Formula	Symmetry	System	Theory	Remark	²⁷Al isotropic hyperfine coupling constant [MHz]	²⁷Al dipolar hyperfine coupling b (A∥ = a_iso + 2b) [MHz]
wurtzite AlN	P63mc	Ge on Al's site next to O on N's site, charge -1, spin 1/2, about C1 symmetry, nucleus: Al with 4 N at 1.88 to 1.90 Å, 5.15 Å from the atom with the most spin	PBEsol on HSE06 geometries	this charge is never the stable one; the isotropic part lacks core polarization	17.8	1.02